Computed values

Within DFT (PBEsol), SrHfC4 in #12 (remark: without LO-TO splitting) is found to have a highest optical phonon frequency at Γ of 1596 cm^-1.
Within HSE06@PBE, In2MoO6 in #162 is found to have a theoretical minimum direct energy gap of 3.855 eV.
Within DFT (PBE), CrVBi2 in #164 (-0.8% equibiaxial strain in (0001)) is found to have a total magnetic moment per atom of 1.19 Bohr magnetons per atom.
Within DFT (PBEsol), a sheet of ZrSSe (isotropic in-plane strain of +1%) is found to have a lowest optical phonon frequency at Γ (imaginary shown as negative) of 114.9 cm^-1.